At the LAK + Boltzmann transport with a constant mean free path level, L12 Pt3Al (DFT-r2SCAN optimised crystal structure) (remark: the same calculation in r2SCAN missed its lab check; the lattice has imaginary phonons at 295 K in one or more functionals) shows a low-field ordinary Hall constant at 295 K (positive if hole-like) of 2.08 ×10⁻¹⁰ m³/C.
According to HSE06 + Boltzmann transport with a constant mean free path, NbRu (P4/mmm) (r2SCAN structure) (remark: the same calculation in r2SCAN missed its lab check; the lattice has imaginary phonons at 295 K in one or more functionals; the mean Hall coefficient's sign depends on the scattering that is assumed) has an ordinary low-field Hall coefficient R_H for B ∥ a at 295 K (negative for electrons) of -0.427 ×10⁻¹⁰ m³/C, a low-field ordinary Hall coefficient R_H at 295 K for B ∥ c of -0.661 ×10⁻¹⁰ m³/C and a low-field ordinary Hall constant at 295 K, averaged over field directions (positive if hole-like) of -0.505 ×10⁻¹⁰ m³/C.